Simulation summary

| Compound | Symmetry | Case | Theory | Volume [Å³/atom] |
|---|---|---|---|---|
| Ga2PAs | P3m1 | P3m1 order with 33% unlike pairs | DFT (LDA) | 20.8 |